## A15 V3Sn [Pm-3n, #223]
HSE06 results
calculated band gap: 0.00 eV
experiment: band gap = 0 eV (A15, a metal, no gap)

## La5RuSn2 [Pbam], (010) surface, 12.5 Å film
HSE06 results
calculated band gap: 0.00 eV

## MgRh2Al [P4/mmm]
HSE06 results
calculated band gap: 0.00 eV

## Ra2AuO3(001) surface [Immm, #71], 6.7 Å thick film
MGGAC results
calculated band gap: 0.00 eV

## Y6C2PS3 [C2/m, #12]
HSE06 results
calculated band gap: 0.00 eV

## Ni6TiSi4 [P-6m2]
LDA results
calculated band gap: 0.00 eV

## Ni5Si [P-62m], (10-10) surface, 7.3 Å film
HSE06 results
calculated band gap: 0.00 eV

## Ga3Al2As3Sb2 [Cm], (010) surface, 8.3 Å film
r2SCAN results
calculated band gap: 1.14 eV